Computed values

Q: What does r2SCAN ΔSCF give for an In atom (with a share of the trapped electrons; neighbours O at 2.12, 2.12, 2.23 and 2.23 Å; nearest metal In at 2.88 Å; 3.61 Å from the defect) at an O vacancy (charge 0; the missing O was bonded to 3 In; nearest metals In at 2.1 Å, In at 2.2 Å, In at 2.8 Å, In at 3.6 Å and In at 3.6 Å) in amorphous indium gallium zinc oxide with an atomic ratio of In:Ga:Zn = 10:1:1 (remark: not checked against measurements; a learned potential made the glass; it may ionize in a larger cell; includes a lasting rearrangement of the glass)?
A: The In 3d BE shift vs. mean In BE of the defect-free film is -0.17 eV.

Task: estimate the r2SCAN ΔSCF result for an In atom (with a share of the trapped electrons; neighbours O at 2.11, 2.22, 2.27 and 2.34 Å; nearest metal Zn at 2.57 Å; 1.97 Å from the defect) at an O vacancy with one H 2.0 Å away (charge -1; as H on metal; the missing O was bonded to 3 In and 1 Zn; the metals nearest to the vacant site are Zn at 1.5 Å, In at 2.0 Å, In at 2.3 Å, In at 2.8 Å and In at 3.0 Å) in indium zinc oxide (amorphous, 1 In per 1 Zn) (remark: not checked against measurements; a learned potential made the glass; it may ionize in a larger cell; metals trap two of the electrons, and in HSE06 such forms are almost never as stable as charge +1; without the cell's charged background, about 0.2 eV higher per unit of positive charge).
Answer: In 3d BE shift vs. mean In BE of the defect-free film -0.48 eV

Task: estimate the r2SCAN ΔSCF result for an In atom (with a share of the trapped electrons; neighbours O at 2.13, 2.14 and 2.15 Å; nearest metal Zn at 2.65 Å; 4.02 Å from the defect) at interstitial H (charge -1; as a hydroxyl; nearest metals In at 2.5 Å, In at 2.6 Å, In at 2.6 Å, In at 2.8 Å and In at 2.9 Å) in indium zinc oxide (amorphous, 5 In per 1 Zn) (remark: not checked against measurements; a learned potential made the glass; it may ionize in a larger cell; metals trap two of the electrons, and in HSE06 such forms are almost never as stable as charge +1; without the cell's charged background, about 0.2 eV higher per unit of positive charge).
Answer: In 3d BE shift vs. mean In BE of the defect-free film -0.72 eV

Task: estimate the r2SCAN ΔSCF result for an In atom (neighbours O at 2.13, 2.13, 2.16, 2.20 and 2.31 Å; H at 2.02 Å; nearest metal Ga at 3.02 Å; 2.02 Å from the defect) at an O vacancy holding one H (charge -1; as H on metal; the missing O was bonded to 4 In; nearest metals In at 2.2 Å, In at 2.3 Å, In at 2.5 Å, In at 2.6 Å and Ga at 3.5 Å) in amorphous indium gallium zinc oxide with an atomic ratio of In:Ga:Zn = 3:1:1 (remark: not checked against measurements; a learned potential made the glass; it may ionize in a larger cell; metals trap two of the electrons, and in HSE06 such forms are almost never as stable as charge +1; without the cell's charged background, about 0.2 eV higher per unit of positive charge).
Answer: In 3d BE shift vs. mean In BE of the defect-free film 0.30 eV

Task: estimate the HSE06 ΔSCF on r2SCAN geometries result for a Ru_Ga center in CuAu-I ordered As2GaIn (In and Ga in alternate (001) planes (the real alloy is mostly random), charge +1, atom: In with 4 As at 2.62 to 2.67 Å, 4.2 Å from the defect) (remark: such values missed their lab check, which had only other elements; one k-point can split like atoms by about 0.3 eV).
Answer: In 3d core-level shift (CLS) referenced to the ideal bulk crystal 0.16 eV

Q: What does HSE06 ΔSCF on r2SCAN geometries give for an In atom (with a share of the trapped electrons; neighbours O at 2.03, 2.17 and 2.18 Å; nearest metal In at 3.10 Å; 1.5 Å from the defect) at an O vacancy (charge 0; the missing O was bonded to 4 In; nearest metals In at 1.5 Å, In at 2.2 Å, In at 2.2 Å, In at 2.5 Å and In at 3.7 Å) in indium gallium oxide (amorphous, 3 In per 1 Ga) (remark: not checked against measurements; a learned potential made the glass)?
A: The In 3d BE shift vs. mean In BE of the defect-free film is 0.02 eV.

Q: What does HSE06 ΔSCF give for an In atom (bonded to 5 O at 2.06 to 2.31 Å; 2.4 Å from the defect's centre; 4.5 Å into the amorphous InGaZnO4 from the interface) at C on O's site with added H (charge +7; 4.5 Å into the amorphous InGaZnO4 from the interface) in a stack of SiO2 on InGaZnO4 (both amorphous) (remark: atoms' shifts narrowly missed their lab check; one small model of the interface; includes a wider rearrangement of the stack; an unsure alignment; atoms move off their sites)?
A: The In 3d chemical shift relative to the same atom in the absence of the defect is 1.22 eV.

Q: What does LAK ΔSCF on r2SCAN geometries give for an In atom (neighbours O at 2.11, 2.14, 2.25, 2.30 and 2.47 Å; H at 1.84 Å; nearest metal In at 3.15 Å; 1.84 Å from the defect) at an O vacancy with one H 2.1 Å away (charge -1; as H on metal; the missing O was bonded to 3 In and 1 Zn; the metals nearest to the vacant site are Zn at 1.7 Å, In at 1.7 Å, In at 2.1 Å, In at 2.6 Å and Zn at 3.6 Å) in amorphous indium gallium zinc oxide with an atomic ratio of In:Ga:Zn = 2:1:2 (remark: not checked against measurements; a learned potential made the glass; it may ionize in a larger cell; metals trap two of the electrons, and in HSE06 such forms are almost never as stable as charge +1; without the cell's charged background, about 0.2 eV higher per unit of positive charge)?
A: The In 3d BE shift vs. mean In BE of the defect-free film is -0.27 eV.

Q: What does LAK ΔSCF on r2SCAN geometries give for an In atom (with a share of the trapped electrons; neighbours O at 2.13, 2.21, 2.28 and 2.31 Å; nearest metal Ga at 2.60 Å; 1.92 Å from the defect) at an O vacancy with one H 3.2 Å away (charge -1; as H on metal; the missing O was bonded to 2 In, 1 Ga and 1 Zn; the metals nearest to the vacant site are Ga at 1.5 Å, In at 1.9 Å, In at 2.1 Å, Ga at 3.7 Å and In at 3.8 Å) in amorphous In-Ga-Zn oxide (In:Ga:Zn = 4:1:1) (remark: not checked against measurements; a learned potential made the glass; it may ionize in a larger cell; metals trap two of the electrons, and in HSE06 such forms are almost never as stable as charge +1; includes a lasting rearrangement of the glass; without the cell's charged background, about 0.2 eV higher per unit of positive charge)?
A: The In 3d BE shift vs. mean In BE of the defect-free film is -0.18 eV.

Task: estimate the LAK ΔSCF on r2SCAN geometries result for a random atom in amorphous InGaZnO4 quenched at 3 K/ps (without defects) (remark: not checked against measurements; a learned potential made the glass).
Answer: site-averaged In 3d CLS (16 sites, site BE minus mean In BE in the defect-free film) -0.08 eV, E_b(In 3d, lowest of 16 sites) − E_b(In 3d, defect-free film mean) -0.64 eV, In 3d core-level binding energy shift relative to the In average in the defect-free film (maximum over 16 sites) 0.37 eV, 1σ spread of the In 3d core-level binding-energy shift over 16 sites 0.28 eV, average In 3d chemical shift for indium bonded to 5 O (8 sites, relative to the mean indium binding energy in the defect-free film) 0.06 eV and average In 3d chemical shift for indium bonded to 6 O (8 sites, relative to the mean indium binding energy in the defect-free film) -0.21 eV

Q: What does HSE06 ΔSCF on r2SCAN geometries give for Cd on In's site next to Se on P's site in zinc-blende InP (space group F-43m) (charge 0, atom: In with 3 P at 2.54 Å and 1 Se at 2.68 Å, 2.7 Å from the defect) (remark: such values missed their lab check, which had only other elements; one k-point can split like atoms by about 0.3 eV)?
A: The In 3d core-level shift (CLS) referenced to the ideal bulk crystal is 0.29 eV.

Q: What does LAK ΔSCF on r2SCAN geometries give for an In atom (with a share of the trapped electrons; neighbours O at 2.08, 2.18, 2.24 and 2.50 Å; nearest metal In at 2.88 Å; 1.33 Å from the defect) at an O vacancy (charge 0; the missing O was bonded to 3 In; nearest metals In at 1.3 Å, In at 1.7 Å, In at 3.4 Å, Zn at 3.5 Å and In at 3.5 Å) in amorphous In-Zn oxide (In:Zn = 2:1) (remark: not checked against measurements; a learned potential made the glass; the structure isn't a minimum in HSE06; it may ionize in a larger cell; includes a lasting rearrangement of the glass)?
A: The In 3d BE shift vs. mean In BE of the defect-free film is -0.85 eV.